HfCl4 (P2/c) by PBE+D3(BJ) => formation energy -1.96 eV atom⁻¹ [experiment: formation enthalpy -2.029 eV/atom]
Si2CGe(11-20) slab (P3m1, No. 156), 3.5-Å-thick slab by PET-OMat-S (machine-learned potential) => E_surf 0.65 J m-2